Simulation summary

fluorinated alpha-Al2O3(0001) with 15.3 bridging F/nm², following adsorption of 2.9 HF/nm² (in-plane supercell area: 1.37 nm2) was studied in r²SCAN+rVV10 (remark: a rebuilt layer, which a real surface needn't reach), where its pre-modification average Al–O back-bond distance (bonds that remain unbroken) at surface Al sites that bind 1 added F equals 1.919 Å and its average backbond length to O after the modification for surface Al bound to 1 of the added F (intact backbonds only) equals 1.909 Å.